monoclinic Ba₃SrGe₂ in P2₁/m was studied in DFT (PBEsol), where its total magnetic moment per atom equals 0.00 μB/atom. rhombohedral ZrAl₈C₇ in R3̄m was studied in r2SCAN meta-GGA, where its total magnetic moment per atom equals 0.00 μB/atom. tetragonal NaBaPdAlS₄ in I4̄ was studied in HSE06 hybrid DFT, where its total magnetic moment per atom equals 0.00 μB/atom. hexagonal GaAl₄N₅ in P6₃mc was studied in r²SCAN+rVV10, where its total magnetic moment per atom equals 0.00 μB/atom. Within HSE06 hybrid DFT, Li2Ag2Zn2GeSiO8 in P-4 is found to have a total magnetic moment per atom of 0.00 μB/atom. Within r2SCAN meta-GGA, orthorhombic Ta₁₁Ru₆Hg₂ in Cmmm is found to have a total magnetic moment per atom of 0.00 μB/atom. monoclinic NiTi₂Te₄ in P2/c was studied in r2SCAN meta-GGA, where its total magnetic moment per atom equals 0.02 μB/atom. Within r²SCAN+rVV10, K4CdAs2 in R-3m is found to have a total magnetic moment per atom of 0.00 μB/atom. tetragonal Fe₂VAl in P4/mmm was studied in r2SCAN meta-GGA, where its total magnetic moment per atom equals 0.00 μB/atom. Within r²SCAN+rVV10, monoclinic KLa₅C₂Cl₁₀ in P2₁/c is found to have a total magnetic moment per atom of 0.00 μB/atom. Within r2SCAN meta-GGA, monoclinic Rb₃Mg₄Au₃Sb₂O₁₂ in C2/m is found to have a total magnetic moment per atom of 0.00 μB/atom. Within r²SCAN+rVV10, Tb14As4Se15 in P1 (remark: 4f moments left out) is found to have a total magnetic moment per atom of 0.00 μB/atom. rhombohedral Ag₁₆HfTa₁₄MoO₄₈ in R3 was studied in r²SCANh, where its total magnetic moment per atom equals 0.00 μB/atom. cubic BeAl₂O₄ in Fd3̄m was studied in r²SCAN+rVV10, where its total magnetic moment per atom equals 0.00 μB/atom. Within r2SCAN meta-GGA, rhombohedral KTh₂(PO₄)₃ in R3̄c is found to have a total magnetic moment per atom of 0.00 μB/atom. Ba2La8Al2O3Te2 in I4/mmm was studied in r²SCAN+rVV10 (remark: the magnetic order is undecided), where its total magnetic moment per atom equals 0.04 μB/atom. rhombohedral AgBiS₂ in R3̄m was studied in r²SCAN+rVV10, where its total magnetic moment per atom equals 0.00 μB/atom. Within r²SCAN+rVV10, cubic Mg₅Sn₃P₆Te₂ in I4̄3m is found to have a total magnetic moment per atom of 0.00 μB/atom. Within r²SCAN+U, triclinic La₈Mo₈O₃₅ in P1̄ is found to have a total magnetic moment per atom of 0.00 μB/atom. Cu11Sb3 in Amm2 was studied in r2SCAN meta-GGA, where its total magnetic moment per atom equals 0.00 μB/atom. Within r²SCAN+rVV10, BiSI in P-3m1 is found to have a total magnetic moment per atom of 0.00 μB/atom. GaTaTe2 in P-6m2 was studied in r2SCAN meta-GGA, where its total magnetic moment per atom equals 0.00 μB/atom. monoclinic Ca₅H₂Si₂O₈ in P2₁/c was studied in r2SCAN meta-GGA, where its total magnetic moment per atom equals 0.00 μB/atom. Within r2SCAN meta-GGA, rhombohedral ZnAlMoO₄ in R3m is found to have a total magnetic moment per atom of 0.00 μB/atom. Within r2SCAN meta-GGA, triclinic Ca₃AgZnAl₁₁Te₂₀ in P1 is found to have a total magnetic moment per atom of 0.00 μB/atom. Within r2SCAN meta-GGA, TlGaO2 in P-1 is found to have a total magnetic moment per atom of 0.00 μB/atom. Within r²SCAN+rVV10, beta-InSe in P63/mmc is found to have a total magnetic moment per atom of 0.00 μB/atom. Within r2SCAN meta-GGA, orthorhombic Cu₃NiO₆ in Cmmm (remark: the magnetic order is undecided) is found to have a total magnetic moment per atom of 0.22 μB/atom. orthorhombic Ca₂ZnMnO₅ in Ima2 was studied in SCAN, where its total magnetic moment per atom equals 0.00 μB/atom. Within r2SCAN meta-GGA, CaPd2As2 in I4/mmm is found to have a total magnetic moment per atom of 0.00 μB/atom. Within r2SCAN meta-GGA, rhombohedral Hf₁₂ZrN₇ in R3̄ is found to have a total magnetic moment per atom of 0.00 μB/atom. monoclinic Sc₂Cr₂C₃ in C2/m was studied in r2SCAN meta-GGA (remark: the magnetic order is undecided), where its total magnetic moment per atom equals 0.00 μB/atom.